Computed values

A random alloy of Ca$_{0.917}$Ni$_{0.083}$Nb$_2$O$_6$ [Pbcn] was studied in r²SCAN+U, where its mean abs. μ$_{spin}$ in Ni spheres equals 1.72 μB.

Within r²SCAN+U, a random alloy of Pd$_{0.5}$V$_{0.5}$F$_3$ [C2/c] is found to have a mean abs. μ$_{spin}$ in Pd spheres of 0.98 μB and a mean abs. μ$_{spin}$ in V spheres of 1.10 μB.

Within DFT (r2SCAN), a random alloy of Gd$_{1.25}$Y$_{0.75}$O$_3$ [Ia-3] is found to have a mean abs. μ$_{spin}$ in Gd spheres of 6.85 μB.

Within r²SCAN+rVV10, a random alloy of Pt$_{0.35}$Mo$_{0.65}$S$_2$ [R3m] (remark: The cell didn't keep the structure that is given, since its atoms moved up to 1.4 Å from their sites, so its values are those of a distorted form) is found to have a mean abs. μ$_{spin}$ in Mo spheres of 0.11 μB.

A random alloy of Fe$_{0.031}$B$_{0.969}$As [F-43m] was studied in DFT (r2SCAN), where its mean abs. μ$_{spin}$ in Fe spheres equals 1.10 μB.

Within DFT (r2SCAN), a random alloy of Mn$_{0.762}$Mg$_{1.238}$Si [Fm-3m] is found to have a mean abs. μ$_{spin}$ in Mn spheres of 4.00 μB.

Within r²SCAN+U, a random alloy of Sn$_{0.5}$V$_{0.5}$O$_2$ [Pmma] is found to have a mean abs. μ$_{spin}$ in V spheres of 0.83 μB.

Within DFT (r2SCAN), a random alloy of La$_{0.5}$V$_{0.5}$Pd$_3$ [Pm-3m] is found to have a mean abs. μ$_{spin}$ in V spheres of 1.94 μB.